We ran RPBE on the bcc W(110) / fcc Al(111) junction (listed from the bottom up, matched at 14:15 surface cells, strained by up to 1.6%, each crystal's close-packed rows turned from the last one's by 11°) (remark: the same calculation in r2SCAN missed its lab check; an idealized interface) and found that its work of adhesion between lower W and upper Al is 3.48 J/m^2.